DFT results

rhombohedral Mg4PdAu2 intermetallic [R-3m, no. 166], (0001) surface, 14.6 Å thick film by HSE06 => calculated VBM–CBM gap 0.00 eV